Within vdW-DF-C09, tetragonal Ag1 Ga1 Ge1 Se4 in I-4 is found to have an electron effective mass m* of 0.12 m₀.
Within rev-vdW-DF2, orthorhombic Al2 N1 P1 in Pmn2_1 (at the lattice parameters of Ga2NP) is found to have a calculated smallest direct gap of 0.244 eV.
MgLaNi2Ga2 in P-3m1 was studied in PET-OMat-S (machine-learned potential), where its elastic constant C44 equals 35.99 GPa, its Poisson's ratio (Voigt–Reuss–Hill average) equals 0.304, its aggregate compressional wave velocity VP equals 4.502 km/s, its transverse wave speed cT in a polycrystalline solid equals 2.388 km/s and its Debye temperature from elastic constants equals 301.6 K.
tetragonal Pd8 S1 Te1 in P-4 was studied in r²SCAN, where its lowest ω_opt(Γ) (< 0 if imaginary) equals 61.13 cm⁻¹.